Calculated properties

* PbTbCuSe₃ (Pnma): r²SCAN incompressibility 52 GPa
* Cs₈NaAu₆(31̄2̄1) surface (R3̄): PBEsol (remark: perhaps lowered by a distortion) surface energy per unit area 0.14 J/m²
* ThTa₂O₇ (C2/m), gap: G0W0, wavelength: 589, thickness: 500: G₀W₀@r2SCAN one-shot GW gap E_g to which the spectrum is adjusted 4.60 eV
* GeSiS₃ (P2₁/c): HSE06 theoretical min. direct gap 3.10 eV